[rev-vdW-DF2] MoO2(acac)2 adsorbed on Mo(110) precovered with 4.6 NH per nm², 1.75 nm² cell, acac: acetylacetonate: shortest Mo-Mo bond length at the adsorbate/surface interface = 2.58 angstrom, d_min(C–Mo), adsorbate C to surface Mo = 2.27 angstrom, d_min(O–Mo), adsorbate O to surface Mo = 2.04 angstrom, maximum C–C bond distance in the adsorbate = 1.53 angstrom, max. Mo-O bond length (adsorbate) = 2.15 angstrom, max. C-O bond length (adsorbate) = 1.44 angstrom